Computed values

Crystal; Space group; Method; Result
ordered Hg₀.₈Cd₀.₂Se; P3m1, no. 156; r²SCAN+rVV10; "mean Bader charge (Hg) 0.44 e; mean Bader charge (Cd) 0.81 e; mean Bader charge (Se) -0.51 e"
Pd1 Sc1 Sn1; P6̄2c, no. 190; r²SCAN; "colour CIELAB (L*) 77; colour CIELAB (a*) -1; colour CIELAB (b*) 1; colour CIELAB (C*) 2"
Ba3 N1 P1; Pmc2₁, no. 26; r²SCAN+rVV10; volume 30.8 Å³ per atom
Ga1 Sc2 Si1; P2₁/m, no. 11; r²SCAN; elastic constant (C46) 16.9 GPa
Ag1 N1 Ti3; Pm3̄m, no. 221; r²SCAN; "log moment slope with log volume 3.89; hydrostatic bulk modulus 173 GPa"
Au14 Mn1 Zn1; Amm2, no. 38; r²SCAN; states at Fermi level with spin-orbit coupling 0.32 per eV per atom
La2Au2Sn; Immm; r²SCAN; "interband ε2 (0.5 eV) 76; interband ε2 (0.75 eV) 40; interband ε2 (1 eV) 23; interband ε2 (1.25 eV) 23; interband ε2 (1.5 eV) 23; interband ε2 (2 eV) 14"
Ga5 Ir1 U1; P4/mmm, no. 123; r²SCAN; "mean Bader basin volume (U) 20.4 Å³; mean Bader basin volume (Ir) 22.4 Å³; mean Bader basin volume (Ga) 16.7 Å³"